DFT results

[r²SCAN] Ru4Zn3 in I4/mmm: CIELAB lightness L* = 83, color coordinate a* = 0.00, CIELAB yellow-blue coordinate b* = -3, C* value in CIELAB color space = 3
[r²SCAN] ScZr3Pt2 in Pmc21: CIELAB lightness L* = 75, color coordinate a* = 1, CIELAB yellow-blue coordinate b* = 2, C* value in CIELAB color space = 2
[r²SCAN] Pt2Ca2Ba in I4/mmm: CIELAB lightness L* = 69, color coordinate a* = 4, CIELAB yellow-blue coordinate b* = 10, C* value in CIELAB color space = 11
[r²SCAN] Fe2UP2 in I4/mmm: CIELAB lightness L* = 76, color coordinate a* = 0.00, CIELAB yellow-blue coordinate b* = 8, C* value in CIELAB color space = 8
[r²SCAN] In7Au in Fm-3m: CIELAB lightness L* = 96, color coordinate a* = -1, CIELAB yellow-blue coordinate b* = 0.00, C* value in CIELAB color space = 1
[r²SCAN] ZnMgY in Pnma: CIELAB lightness L* = 76, color coordinate a* = 0.00, CIELAB yellow-blue coordinate b* = -3, C* value in CIELAB color space = 3
[r²SCAN] Ga2Zn9Ba3 in Immm: CIELAB lightness L* = 80, color coordinate a* = 0.00, CIELAB yellow-blue coordinate b* = 5, C* value in CIELAB color space = 5
[r²SCAN] ordered Ba0.5Sr0.5NiAs2 in Amm2: CIELAB lightness L* = 72, color coordinate a* = 2, CIELAB yellow-blue coordinate b* = 7, C* value in CIELAB color space = 7
[r²SCAN] Pt4BaGe in C2/m: CIELAB lightness L* = 79, color coordinate a* = -1, CIELAB yellow-blue coordinate b* = 3, C* value in CIELAB color space = 3
[r²SCAN] Sc6BiAs2Se3 in C2/m: CIELAB lightness L* = 63, color coordinate a* = -1, CIELAB yellow-blue coordinate b* = -3, C* value in CIELAB color space = 3
[r²SCAN] Hf3TiIn2C2 in P3m1: CIELAB lightness L* = 76, color coordinate a* = -2, CIELAB yellow-blue coordinate b* = 3, C* value in CIELAB color space = 4
[r²SCAN] Co5CrP in P4/mmm: CIELAB lightness L* = 84, color coordinate a* = 0.00, CIELAB yellow-blue coordinate b* = 1, C* value in CIELAB color space = 1
[r²SCAN] Al3Au2Mg2 in C2/m: CIELAB lightness L* = 83, color coordinate a* = 3, CIELAB yellow-blue coordinate b* = -1, C* value in CIELAB color space = 3
[r²SCAN] CaLu2 in Fd-3m: CIELAB lightness L* = 80, color coordinate a* = 4, CIELAB yellow-blue coordinate b* = -6, C* value in CIELAB color space = 7
[r²SCAN] Sn3Rh9Lu3Si2 in P-62m: CIELAB lightness L* = 78, color coordinate a* = -1, CIELAB yellow-blue coordinate b* = 5, C* value in CIELAB color space = 5
[r²SCAN] Ag2RhMg4 in R-3m: CIELAB lightness L* = 85, color coordinate a* = 1, CIELAB yellow-blue coordinate b* = 3, C* value in CIELAB color space = 3
[r²SCAN] MgPtIn4 in I4/mcm: CIELAB lightness L* = 85, color coordinate a* = -1, CIELAB yellow-blue coordinate b* = -1, C* value in CIELAB color space = 2
[r²SCAN] GaPtMnV in F-43m: CIELAB lightness L* = 76, color coordinate a* = -1, CIELAB yellow-blue coordinate b* = 5, C* value in CIELAB color space = 5
[r²SCAN] Hf2ScCa3As6 in C2/m: CIELAB lightness L* = 70, color coordinate a* = -6, CIELAB yellow-blue coordinate b* = 14, C* value in CIELAB color space = 15
[r²SCAN] SnTi4Hf in P6/mmm: CIELAB lightness L* = 80, color coordinate a* = -3, CIELAB yellow-blue coordinate b* = 2, C* value in CIELAB color space = 4
[r²SCAN] In5Rh2 in C2/m: CIELAB lightness L* = 78, color coordinate a* = 2, CIELAB yellow-blue coordinate b* = 3, C* value in CIELAB color space = 4
[r2SCAN+U] FeAg3O4 in I-42m: CIELAB lightness L* = 32, color coordinate a* = -3, CIELAB yellow-blue coordinate b* = -22, C* value in CIELAB color space = 22
[r²SCAN] ordered Mg0.5Zn2.5Pd in Pbam: CIELAB lightness L* = 83, color coordinate a* = 1, CIELAB yellow-blue coordinate b* = 4, C* value in CIELAB color space = 4
[r2SCAN+rVV10] Ba2IrSi in R3m: CIELAB lightness L* = 73, color coordinate a* = 0.00, CIELAB yellow-blue coordinate b* = 5, C* value in CIELAB color space = 5